Calculated properties

Task: estimate the r2SCAN+rVV10 result for Bi2Te3-type indium sesquitelluride [R-3m, No. 166].
Answer: bulk modulus 35 GPa

Q: What does DFT (r2SCAN) give for NdCuSi [P63/mmc, No. 194]?
A: The bulk modulus is 94 GPa.